Computed values

With r2SCAN, we obtain for an H atom (of a hydroxyl; nearest O at 0.970 and 2.10 Å; its O has Ga at 1.98 Å (which has 5 O), Ga at 2.01 Å (5 O)) at interstitial H (charge -1; as a hydroxyl; nearest metals Ga at 2.4 Å, Ga at 2.5 Å, Ga at 2.8 Å, Ga at 3.0 Å and Ga at 3.0 Å) in a-Ga2O3 (remark: such values missed their lab check, which had only other elements; a learned potential made the glass; metals trap two of the electrons; includes a lasting rearrangement of the glass) a ²H C_Q of 0.279 MHz and an asymmetry parameter of the nuclear quadrupole interaction of 0.07.